Computed values

[MS-PBEl] Mg₂InSc₃Cu₆ (#71) (remark: doubtful: it includes the strain energy of another functional's geometry): mixing enthalpy with respect to Fm3̄m MgScCu₂ and Fm3̄m InScCu₂ = 2.098 meV per atom